- MgCdSi2Sb4 (space group I-4, no. 82): PET-OMAD-S (machine-learned potential) Hill shear modulus 18.13 GPa, Hill-averaged Young's modulus 48.19 GPa, single-crystal elastic constant C11 63.95 GPa, single-crystal elastic constant C12 38.41 GPa, single-crystal elastic constant C13 40.22 GPa, single-crystal elastic constant C33 57.85 GPa
- CdHgZn2Se4 (space group Amm2, no. 38): Stillinger-Weber (force field) Hill shear modulus 25.69 GPa, Hill-averaged Young's modulus 67.26 GPa, Poisson's ratio (Hill) 0.309, longitudinal wave velocity of the polycrystalline aggregate 3.856 km/s, vt (polycrystal) 2.027 km/s, Debye temperature (elastic) 230.1 K
- Cu2HgSiS4 (space group I-42m, no. 121): PET-MAD-S 1.6 (machine-learned potential) Hill shear modulus 28.15 GPa, Hill-averaged Young's modulus 75.01 GPa, single-crystal elastic constant C11 100.6 GPa, single-crystal elastic constant C12 67.33 GPa, single-crystal elastic constant C13 61.66 GPa, single-crystal elastic constant C33 90.49 GPa
- CaGeF4 (space group Amm2, no. 38): PET-MAD-S 1.6 (machine-learned potential) Hill shear modulus 30.91 GPa, Hill-averaged Young's modulus 80.41 GPa, Poisson's ratio (Hill) 0.301, longitudinal wave velocity of the polycrystalline aggregate 5.438 km/s, vt (polycrystal) 2.903 km/s, Debye temperature (elastic) 398.3 K